Computed values

Task: estimate the DFT (r2SCAN) result for Sm3Ni3Sb4 [I-43d].
Answer: modulus of rigidity (G) 35 GPa and modulus of elasticity in tension 92 GPa

Q: What does r2SCAN+rVV10 give for antiperovskite La3AlC?
A: The compression modulus is 59 GPa.